formula & case & functional & remark & result \\
\hline
amorphous InGaZnO_x (In/Ga/Zn molar ratio 3/1/1) & Zn atom (with a share of the trapped electrons; neighbours O at 1.98, 1.99 and 2.04 Å; nearest metal In at 2.57 Å; 1.54 Å from the defect) at an O vacancy (charge 0; the missing O was bonded to 2 In and 2 Zn; nearest metals Zn at 1.5 Å, In at 1.9 Å, In at 2.3 Å, Zn at 2.3 Å and Zn at 3.5 Å) & LAK ΔSCF on r2SCAN geometries & not checked against measurements; a learned potential made the glass; it may ionize in a larger cell & Zn 2p core-level binding energy shift relative to the Zn average in the defect-free film -0.07 eV \\
amorphous InGaZnO_x (In/Ga/Zn molar ratio 3/1/2) & Zn atom (neighbours O at 2.02, 2.05, 2.06 and 2.06 Å; H at 1.74 Å; nearest metal In at 2.99 Å; 1.74 Å from the defect) at interstitial H (charge -1; as H on metal; nearest metals Zn at 1.7 Å, In at 1.8 Å, In at 2.8 Å, In at 2.8 Å and Ga at 3.4 Å) & r2SCAN ΔSCF & not checked against measurements; a learned potential made the glass; usually not the lowest form at this charge; without the cell's charged background, about 0.2 eV higher per unit of positive charge & Zn 2p core-level binding energy shift relative to the Zn average in the defect-free film 0.07 eV \\
amorphous ternary oxide containing gallium and zinc in a mole ratio of 2 to 1 & Zn atom (with a share of the trapped electrons; neighbours O at 1.96 and 2.08 Å; nearest metal Zn at 2.31 Å; 3.88 Å from the defect) at interstitial H (charge -1; as a hydroxyl; nearest metals Ga at 2.5 Å, Zn at 2.5 Å, Zn at 2.5 Å, Zn at 2.6 Å and Ga at 2.7 Å) & r2SCAN ΔSCF & not checked against measurements; a learned potential made the glass; metals trap two of the electrons; includes a lasting rearrangement of the glass; without the cell's charged background, about 0.2 eV higher per unit of positive charge & Zn 2p core-level binding energy shift relative to the Zn average in the defect-free film -0.22 eV \\
amorphous ternary oxide containing indium and zinc in a mole ratio of 1 to 2 & Zn atom (neighbours O at 1.95, 1.96, 1.99 and 1.99 Å; nearest metal Zn at 2.91 Å), melt-quench model no. 7, without defects & LAK ΔSCF on r2SCAN geometries & not checked against measurements; a learned potential made the glass & Zn 2p core-level binding energy shift relative to the Zn average in the defect-free film -0.17 eV \\
amorphous InGaZnO_x (In/Ga/Zn molar ratio 4/2/3) & Zn atom (neighbours O at 1.93, 2.03, 2.31 and 2.31 Å; H at 1.61 Å; nearest metal In at 3.16 Å; 1.61 Å from the defect) at an O vacancy with one H 3.5 Å away (charge -1; as H on metal; the missing O was bonded to 3 In and 1 Zn; the metals nearest to the vacant site are In at 1.9 Å, In at 2.2 Å, In at 2.2 Å, In at 2.4 Å and Zn at 2.9 Å) & HSE06 ΔSCF on r2SCAN geometries & not checked against measurements; a learned potential made the glass; it may ionize in a larger cell; metals trap two of the electrons, and in HSE06 such forms are almost never as stable as charge +1; without the cell's charged background, about 0.2 eV higher per unit of positive charge & Zn 2p core-level binding energy shift relative to the Zn average in the defect-free film -0.39 eV \\
amorphous InGaZnO_x (In/Ga/Zn molar ratio 1/3/2) & metal atom (of those within 4 Å) whose 1s level changes most at interstitial H (charge +1) & r2SCAN ΔSCF & not checked against measurements; a learned potential made the glass; without the cell's charged background, about 0.2 eV higher per unit of positive charge; some sites include a lasting rearrangement of the glass & average Zn 2p binding energy shift for 15 sites occupied by Zn, with respect to the Zn average in the defect-free film 0.36 eV; Zn 2p binding energy minus its mean value in the defect-free film (minimum over 15 Zn sites) -0.06 eV; highest zinc 2p binding-energy shift among the 15 sites occupied by zinc, with that element's mean in the defect-free film taken as zero 0.88 eV \\
amorphous In-Ga-Zn oxide (In:Ga:Zn = 3:2:1) & Zn atom (neighbours O at 1.90, 2.05 and 2.08 Å; H at 1.66 Å; nearest metal Zn at 2.81 Å; 1.66 Å from the defect) at an O vacancy holding one H (charge -1; as H on metal; the missing O was bonded to 1 In, 1 Ga and 1 Zn; nearest metals In at 1.9 Å, Ga at 2.0 Å, Zn at 2.4 Å, In at 2.5 Å and Ga at 3.0 Å) & HSE06 ΔSCF on r2SCAN geometries & not checked against measurements; a learned potential made the glass; it may ionize in a larger cell; metals trap two of the electrons, and in HSE06 such forms are almost never as stable as charge +1; includes a lasting rearrangement of the glass; without the cell's charged background, about 0.2 eV higher per unit of positive charge & Zn 2p core-level binding energy shift relative to the Zn average in the defect-free film 0.42 eV \\